With r2SCAN on HSE06 geometries, we obtain for Mg on Si's site next to a vacancy of Si in 4H-SiC in P63mc (4H polytype, charge +1, spin 3/2, on the quasi-cubic site of Si and the quasi-cubic site of Si, about C1 symmetry, nucleus: C with 4 Si at 1.88 to 1.90 Å, 2.94 Å from the atom with the most spin) (remark: a state with opposed spins is lower; the ground state is unsure; in a test radical the isotropic part was over 25% off the all-electron value) an isotropic HFCC for ¹³C of 11.1 MHz and a ¹³C anisotropic hyperfine parameter b (A∥ = a + 2b) of 2.99 MHz.